Simulation summary

PBE0-D3(BJ)//ωB97X-D3(BJ) run on gas-phase DEA pathway of CH2SiH3 with SiH3⁻ as the ionic fragment and CH2 as the neutral fragment, parent molecule: silylmethyl radical (remark: not checked against measurements) finished: E_th (thermochemical, 0 K) = 2.76 eV
binary-encounter-Bethe (BEB) theory on Hartree-Fock orbitals with an ωB97M-V threshold run on gaseous Sn(CH2SiMe3)Cl3, name: trichloro(trimethylsilylmethyl)tin (remark: not checked against measurements) finished: electron-impact TICS at 12 eV = 0.211 Å², electron-impact TICS at 15 eV = 2.45 Å², electron-impact TICS at 20 eV = 8.78 Å², electron-impact TICS at 30 eV = 17.6 Å², electron-impact TICS at 50 eV = 24.7 Å², electron-impact TICS at 70 eV = 25.9 Å²
DD-r2SCAN run on 4H-silicon carbide, carbon-site vacancy paired with an oxygen atom occupying a carbon lattice site (V_C–O_C), global-minimum configuration found for each charge state (remark: not checked against measurements) finished: algebraically smallest eigenvalue of P_ij, the elastic dipole tensor, in the +1 charge state with E_F at the valence-band edge (positive if the crystal expands) = -23.6 eV, middle principal elastic dipole moment at charge +1, Fermi level at VBM (sign convention: positive expands the crystal) = -1.9 eV, highest elastic dipole principal value for the defect with charge +1, Fermi level at the top of the valence band (expansion positive) = 15.0 eV
PBEsol + Boltzmann transport with a constant mean free path run on In1 Pd1 Sr1 (space group Pnma, #62), crystal structure from r2SCAN, cell edges b, a, c in order of increasing length (remark: not checked against measurements) finished: three-axis-averaged transverse orbital Δρ/ρ(0) at Bℓ = 100 T nm (ℓ the mean free path) = 3.2 %, three-axis-averaged transverse orbital Δρ/ρ(0) at Bℓ = 1000 T nm (ℓ the mean free path) = 77 %, longitudinal orbital MR ratio [ρ(B) − ρ(0)]/ρ(0) at Bℓ = 100 T nm, three-axis mean = 1.7 %, longitudinal orbital MR ratio [ρ(B) − ρ(0)]/ρ(0) at Bℓ = 1000 T nm, three-axis mean = 28 %
ωB97X-D3(BJ) run on gas-phase reaction MoO2Br2 + Si(OH)(OSiH3)3 → MoO2(OSi(OSiH3)3)Br + HBr, second reactant: a molecular model of a lone silanol; surface modeled: silica finished: ΔS_r(T = 298 K, P = 1 bar) = -56.0 J/(mol K), ΣZPE(products) − ΣZPE(reactants) = -8.6 kJ/mol
r²SCAN run on substoichiometric polar Pca2_1 ZrO2 with uncompensated oxygen vacancies occupying 6.25% of the O sublattice, free of stress, Zr32O60 per cell, coherent 180° polarization switching through the tetragonal (t) phase (remark: not checked against measurements; probably an upper bound) finished: switching barrier E_b = 40.8 meV per formula unit
r²SCAN run on Co solute at the (21-31) twin boundary in hexagonal close-packed Ru, substitutional at a Ru site 0.9 Å from the GB plane, one solute per 0.93 nm² (remark: this method missed its lab check) finished: segregation energy ΔE_seg from a bulk Ru substitutional site (negative if bound) = -0.50 eV
RPBE//rev-vdW-DF2 run on Ti(C2H5)Br3* → Ti(C2H4)Br3* + H* on the Al-terminated Al3Ti(110) surface (remark: this method puts whole depositions too far uphill) finished: reaction energy for separately adsorbed reactants and products = 0.52 eV
HSE06+rVV10 on r2SCAN+rVV10 geometries run on one In atom on suspended single-layer 1H-MoSe2 with one O substituting for Se on the upper side (remark: the same calculation in r2SCAN+rVV10 missed its lab check) finished: adsorption energy at the most stable site, relative to the isolated atom (positive = bound) = 1.90 eV, transition-state energy for penetration relative to the free atom = 2.90 eV, relative energy of the deepest site (zero: adatom on pristine sheet) = -0.57 eV, ΔE_TS for passing through the sheet (ref. adatom on pristine sheet) = 4.22 eV
r2SCAN+rVV10 run on m-HfO2 (111) slab in vacuum (P21/c, 5 cation layers), adsorbate density 4 HF/49 Å² on each face (remark: not checked against measurements) finished: average bond length d_avg in cation layer 1 from the surface (mean of both sides of the slab) = 2.098 Å, average bond length d_avg in cation layer 2 from the surface (mean of both sides of the slab) = 2.126 Å, average bond length d_avg in cation layer 3 from the surface (mean of both sides of the slab) = 2.126 Å
transition-state theory on r2SCAN+rVV10 (no better than guessing on published processes) run on Si(100)-(2×1) surface with two H per dimer (one on each atom) versus an amorphous SiO2 surface with 4.1 OH sites per nm², initial uptake of MoCl5 after the inhibitor trimethoxy(propyl)silane (100 Pa; a full layer wherever it stays), precursor pressure at the surface 10 Pa (remark: this method missed its lab check on sticking probabilities; first steps on ideal surfaces, not a film's selectivity; one patch of a glass that a learned potential made; the slab has a lower form; this approach missed its lab check on selectivity; uptake on SiO2 may be too low) finished: base-10 logarithm of the ratio of uptake rates on H-passivated Si versus SiO2 at 250 °C = -3.8, base-10 logarithm of the ratio of uptake rates on H-passivated Si versus SiO2 at 400 °C = -2.9, base-10 logarithm of the ratio of uptake rates on H-passivated Si versus SiO2 at 550 °C = -2.3
rev-vdW-DF2 run on SiCl2CH3 adsorbed on Si-terminated C54-TiSi2(111) finished: Bader charge on the adsorbate (net) = -0.41 e, adsorption-induced work function change at a coverage of one adsorbate per 1.36 nm² = 0.36 eV, highest adsorbate normal-mode frequency (harmonic approximation) = 3026 cm^-1
ωB97M-V/SMD//B3LYP-D4 with no outer waters run on [ZnF(OH)(H2O)3] dissolved in water, singlet, trigonal-bipyramidal structure finished: bond order between zinc and fluorine from Wiberg analysis = 0.17, Zn–hydroxido Wiberg BO = 0.24, lowest Zn–OH2 Wiberg bond index = 0.08, max. WBI(Zn–OH2) = 0.10
HSE run on O vacancy near an interface of the Hf0.5Zr0.5O2/SiO2/Si(001) stack, 4.7 Å into the amorphous Hf0.5Zr0.5O2 from interface 3, the second interface of SiO2 with Hf0.5Zr0.5O2, at a site bonded to 2 Hf + 1 Zr (remark: one site in one model) finished: net magnetic moment (spin only) in charge state +2 = 0.00 μ_B, min. Zr-Hf distance across vacancy (charge state +2) = 4.04 Å
scalar-relativistic Hartree-Fock run on Sb + Xe system (two neutral atoms in free space), lowest state identified, spin-unrestricted SCF (remark: unlike r2SCAN's) finished: net unpaired electron count at an internuclear distance of 0.6 Å = 1, net unpaired electron count at an internuclear distance of 0.7 Å = 3
HSE06 on r2SCAN+rVV10 geometries run on 180° domain wall of (010) orientation in Hf0.5Zr0.5O2 in its polar orthorhombic Pca2_1 structure, with the tetragonal pattern kept and the polar layers shifted by half a cell, cations ordered in planes that alternate along c, at -3% biaxial strain across the polar axis (remark: not checked against measurements) finished: domain wall energy = 356.7 mJ/m², barrier for rigid one-step wall motion, O staying in its cation tetrahedron = 57.8 mJ/m²